| Formula | Case | Theory | Remark | Outward displacement of the Si atom [Å] |
|---|---|---|---|---|
| amorphous SiO2 with a free OH coverage of 1.4 per nm² | top Si atom (originally bonded to 4 O) carrying 4 acac (the surface has 4 H on its O atoms), 1.45 nm² surface cell | r2SCAN+rVV10 | a state may be metastable; another Si also takes a fifth neighbour, which the equation doesn't show; one patch of a glass that a learned potential made; the site is in a strained three-membered ring; the surface is metastable, as it has a lower form | 3.10 |